{"compound": "(0001) hexagonal La2O3 surface", "space_group": "P-3m1, #164", "system": "outermost layer O, subsurface La", "method": "r²SCAN", "calculated surface band gap [eV]": 4.23}
{"compound": "(010) V2Te9 surface", "space_group": "C2/c, #15", "system": "outermost layer 3 Te, subsurface 2 Te", "method": "r2SCAN+rVV10", "calculated surface band gap [eV]": 0.45}
{"compound": "(010) Ag5VS4F2 surface", "space_group": "Amm2, #38", "system": "outermost layer Ag2F, subsurface S", "method": "r²SCAN", "calculated surface band gap [eV]": 0.24}
{"compound": "galena (PbS)", "space_group": "Fm-3m, #225", "system": "(100) slab, outermost layer PbS, subsurface PbS", "method": "r2SCAN+rVV10", "calculated surface band gap [eV]": 0.59}
{"compound": "LiBrO4·H2O", "space_group": "C2/c", "system": "(101) surface, ending in half a plane of O over half a plane of O and H", "method": "r²SCAN", "calculated surface band gap [eV]": 3.86}
{"compound": "(10-14) MgHfO3 surface", "space_group": "R-3, #148", "system": "outermost layer half a layer of O, subsurface 2 O and MgHf", "method": "r²SCAN", "calculated surface band gap [eV]": 4.69}
{"compound": "(010) C9H11Cd2NO13 surface", "space_group": "P-1, #2", "system": "outermost layer half a layer of H2O2, subsurface H", "method": "r2SCAN+rVV10", "calculated surface band gap [eV]": 2.73}
{"compound": "(11-20) SiC surface", "space_group": "P3m1, #156", "system": "outermost layer SiC, subsurface SiC", "method": "r²SCAN", "calculated surface band gap [eV]": 1.06}